NbAl3 [I4/mmm], dissolved Hf, rich limits set by the pure elements or spontaneous vacancies, ignoring other compounds by r²SCAN (remark: this method missed its lab check; this route is in doubt) -> activation energy for Al-vacancy-mediated diffusion at equilibrium under Nb-rich conditions, referenced to the most stable site 2.97 eV, Al-rich equilibrium activation enthalpy of diffusion via V_Al, with its most stable site as the zero of energy 6.01 eV